Computed values

| crystal | space group | system | functional | result |
|---|---|---|---|---|
| B4N3P | P3m1 | - | PET-MAD-S 1.6 (machine-learned potential) | bulk modulus B 280 GPa |
| purple plague (Al2Au) | - | substitutional Pt impurity at the Au site (Pt_Au), 1/8 substitution | GGA-PBEsol | mean density of states in a window of roughly ±0.4 eV centred on EF 0.315 states/eV per atom |
| NbW3Se8 | Pm | - | DFT-LDA | mean density of states in a window of roughly ±0.4 eV centred on EF 0.369 states/eV per atom |
| Ta2W2Mo | Fmm2 | - | GGA-PBEsol | mean density of states in a window of roughly ±0.2 eV centred on EF 0.550 states/eV per atom |